- Cu2CoSc2 [I4/mmm, No. 139]: r2SCAN + SOC magneto-crystalline anisotropy energy density K_MCA -0.013 MJ/m³, magnetic anisotropy ΔE -0.0063 meV per magnetic atom
- TlGdPo2 [R-3m, No. 166]: r2SCAN + SOC magneto-crystalline anisotropy energy density K_MCA 0.18 MJ/m³, magnetic anisotropy ΔE 0.17 meV per magnetic atom
- CoYGeH [P4/nmm, No. 129]: r2SCAN + SOC magneto-crystalline anisotropy energy density K_MCA -0.055 MJ/m³, magnetic anisotropy ΔE -0.019 meV per magnetic atom
- Co4Ni7Ir [P-1]: r2SCAN + SOC magneto-crystalline anisotropy energy density K_MCA 1.68 MJ/m³, magnetic anisotropy ΔE 0.13 meV per magnetic atom, anisotropy field 3.6 T, magnetic hardness parameter 1.24, theoretical maximum energy product 275 kJ/m³
- Ir4NiMn3 [Pmmm, No. 47]: r2SCAN + SOC magneto-crystalline anisotropy energy density K_MCA 6.41 MJ/m³, magnetic anisotropy ΔE 1.1 meV per magnetic atom, anisotropy field 40 T, magnetic hardness parameter 6.96, theoretical maximum energy product 33 kJ/m³
- Ru2MnTi3 [P4/mmm, No. 123]: r2SCAN + SOC magneto-crystalline anisotropy energy density K_MCA -0.24 MJ/m³, magnetic anisotropy ΔE -0.13 meV per magnetic atom
- Co7Sc2 [C2/m, No. 12]: r2SCAN + SOC magneto-crystalline anisotropy energy density K_MCA 0.97 MJ/m³, magnetic anisotropy ΔE 0.10 meV per magnetic atom, anisotropy field 2.3 T, magnetic hardness parameter 1.06, theoretical maximum energy product 217 kJ/m³
- RuMn3 [Immm, No. 71]: r2SCAN + SOC magneto-crystalline anisotropy energy density K_MCA 0.43 MJ/m³, magnetic anisotropy ΔE 0.050 meV per magnetic atom
- AuRh2V2 [P4/mbm, No. 127]: r2SCAN + SOC magneto-crystalline anisotropy energy density K_MCA -0.16 MJ/m³, magnetic anisotropy ΔE -0.036 meV per magnetic atom
- Hf2CoPdCu2Al2 [P-4m2]: r2SCAN + SOC magneto-crystalline anisotropy energy density K_MCA 0.018 MJ/m³, magnetic anisotropy ΔE 0.014 meV per magnetic atom
- Ru2CoLaB2 [Cmmm, No. 65]: r2SCAN + SOC magneto-crystalline anisotropy energy density K_MCA 0.071 MJ/m³, magnetic anisotropy ΔE 0.034 meV per magnetic atom
- FeOF (iron(III) oxyfluoride) [Pmn21, No. 31]: r2SCAN + SOC magneto-crystalline anisotropy energy density K_MCA 0.32 MJ/m³, magnetic anisotropy ΔE 0.065 meV per magnetic atom
- KFeP2O7 (potassium iron(III) diphosphate) [P21/c, No. 14]: r2SCAN + SOC magneto-crystalline anisotropy energy density K_MCA 0.033 MJ/m³, magnetic anisotropy ΔE 0.030 meV per magnetic atom
- CuNi4Y [P-6m2, No. 187]: r2SCAN + SOC magneto-crystalline anisotropy energy density K_MCA -0.062 MJ/m³, magnetic anisotropy ΔE -0.0078 meV per magnetic atom
- RhCr2Ag2S6 [C2/m, No. 12]: r2SCAN + SOC magneto-crystalline anisotropy energy density K_MCA 0.31 MJ/m³, magnetic anisotropy ΔE 0.21 meV per magnetic atom, anisotropy field 2.9 T, magnetic hardness parameter 2.37, theoretical maximum energy product 14 kJ/m³
- Pt6Fe5W [Cmmm, No. 65]: r2SCAN + SOC magneto-crystalline anisotropy energy density K_MCA 0.13 MJ/m³, magnetic anisotropy ΔE 0.028 meV per magnetic atom